We ran M06-SX on Al3B3As4Sb2 in P3m1 and found that its calculated gap between filled and empty levels is 0.140 eV.
When Pb incorporated on the Al sublattice (Pb_Al) (site 1 of 2) in In₄Al₂P₃As₃ in P3m1 (1 in every 8 substituted) is calculated with HSE06, the calculated gap between filled and empty levels is 0.000 eV.
When S incorporated on the P sublattice (S_P) (next to 4 Nb and 2 Ta) in ordered Ta₀.₅Nb₀.₅P in Pc (doped with 12.5% sulfur) is calculated with optB88-vdW, the calculated gap between filled and empty levels is 0.000 eV.
We ran LDA on Se incorporated on the Te sublattice (Se_Te) (site 1 of 4) in CuGa₅Te₈ in C2 (1 in every 24 substituted) and found that its calculated gap between filled and empty levels is 0.019 eV.